Task: estimate the r2SCAN result for La substituting for W in wolframite-type MgWO4 (space group P2/c) (1 in 8) (remark: doubtful: the cell isn't fully relaxed).
Answer: net spin moment of the cell 3 μB and largest spin moment on one atom 0.738 μB

Q: What does LDA give for Ir substituting for Sn in α-PbO2-type SnO2 (space group Pbcn) (1 in 8)?
A: The net spin moment of the cell is 1 μB and the largest spin moment on one atom is 0.564 μB.

Task: estimate the r2SCAN result for a neutral v_Ca center in monoclinic Rb2CaZn2Se4 (space group C2/m, no. 12) (36-atom cell).
Answer: net spin moment of the cell 2 μB and largest spin moment on one atom 0.244 μB

Task: estimate the r2SCAN+rVV10 result for a Cu_Si center in Zn2SiO4-V (1 in 4).
Answer: net spin moment of the cell 3 μB and largest spin moment on one atom 0.939 μB

Task: estimate the revM11 result for a Rh_Mg center in NiAs-type MgTe (1 in 18).
Answer: net spin moment of the cell 1 μB and largest spin moment on one atom 0.720 μB

Q: What does HSE06 give for a Pd_Cu center in orthorhombic AgCu2PS4 (space group Pmn2_1, no. 31) (12.5% Pd)?
A: The net spin moment of the cell is 1 μB and the largest spin moment on one atom is 0.603 μB.

Q: What does LDA give for Pt substituting for Ge in GeBi2Te4 (space group R-3m) (1 in 4) (remark: doubtful)?
A: The net spin moment of the cell is 0.250 μB and the largest spin moment on one atom is 0.062 μB.

Task: estimate the PBEsol result for a Pt_B center in wurtzite BN (1 in 24).
Answer: net spin moment of the cell 0.999 μB and largest spin moment on one atom 0.435 μB

Task: estimate the HSE06 result for a neutral Hg_In center in orthorhombic RbHg2InTe4 (space group I222, no. 23) (32-atom cell) (remark: doubtful).
Answer: net spin moment of the cell 1 μB

Q: What does HISS give for a neutral Cs-on-Sr antisite in Cs2Sr2AsSb (space group P4mm) (24-atom cell)?
A: The net spin moment of the cell is 1 μB and the largest spin moment on one atom is 0.355 μB.

Q: What does SCAN+rVV10 give for a P_S center (3-fold site) in monoclinic Ag2Cr2SiS6 (space group C2/m, no. 12) (1 in 18) (remark: not the ground state)?
A: The net spin moment of the cell is 17 μB and the largest spin moment on one atom is 2.935 μB.

Q: What does r2SCAN+D3(BJ) give for a neutral v_As center (site 3 of 5) in monoclinic Al7P2As5 (space group Cm, no. 8) (42-atom cell)?
A: The net spin moment of the cell is 1 μB and the largest spin moment on one atom is 0.074 μB.